First-principles data

| crystal | space group | case | method | result |
|---|---|---|---|---|
| HfO4Sn | Cmmm, No. 65 | 1 + 1 superlattice | DFT-PBEsol | lattice thermal conductivity at 300 K, averaged over x, y and z 30.30 W/(m·K); isotropic average of the lattice thermal conductivity tensor at 300 K in the absence of isotopic disorder 30.85 W/(m·K) |
| TaGe2 | P4/nmm | - | DFT-r2SCAN | E_f -0.1 eV/atom |
| Sr6S5 | C2/m | - | PET-MAD-S 1.6+D3(BJ) (machine-learned potential) | E_f -2.3 eV/atom |
| B2Ba4BrClO6 | P3m1, No. 156 | - | DD-r2SCANH | theoretical band gap 6.4 eV |